{"formula": "pristine C54 TiSi2(001)", "case": "surface Ti atom (bonded to 8 Si, and to O of the adsorbate; 0.1 Å above the adsorbate-free surface's top heavy atom; one of 2 alike) beside intact adsorbed MoO2Cl2, coverage = 0.64/nm2", "xc": "PBEsol ΔSCF on r2SCAN+rVV10 geometries", "remark": "its lab check passed, but had no case like this; the thin slab distorts; the surface is metastable, as it has a lower form; partly dissociated, with a bond stretched by over 18%; its calibration, in a metal, may not carry over; at best metastable, as a reacted form is lower", "core-level Ti 2p3/2 binding energy (from the Fermi level, calibrated to one measured line) [eV]": 454.11}